crystal  space group  case  method  remark  result
trigonal MoHf₂SiC₄  P3m1  Hf-site Sb (SbHf) (site 1 of 2), 1/8 substitution  DFT-PBEsol  doubtful  average DOS within approximately ±0.4 eV of the Fermi level 0.438 states/eV per atom
Ge5C  P3m1  neutral C vacancy, 24-atom cell  DFT-PBEsol  -  average DOS within approximately ±0.4 eV of the Fermi level 0.229 states/eV per atom
trigonal TiHf₅N₆  P3̄m1  N-site C (CN) (site 2 of 3), C doping level: 16.7%  RPBE  -  average DOS within approximately ±0.4 eV of the Fermi level 0.311 states/eV per atom
monoclinic VTi₅N₆  C2/m  -  DFT (LDA)  -  average DOS within approximately ±0.4 eV of the Fermi level 0.484 states/eV per atom
Ga2Al3  C2/m  Li substituting for Ga, 1 in 16  DFT-r2SCAN  doubtful  average DOS within approximately ±0.4 eV of the Fermi level 0.345 states/eV per atom
orthorhombic NiTiSi₂  Pmm2  -  DFT-PBEsol  -  average DOS within approximately ±0.4 eV of the Fermi level 0.528 states/eV per atom
tetragonal ordered EuSe₀.₅S₀.₅  P4/mmm  -  PW91  doubtful  average DOS within approximately ±0.4 eV of the Fermi level 0.829 states/eV per atom; spin polarization P close to the Fermi level 80.80 %
trigonal Sc₅InN₅Sb  P3m1  -  r²SCAN+SOC  doubtful  average DOS within approximately ±0.4 eV of the Fermi level 0.171 states/eV per atom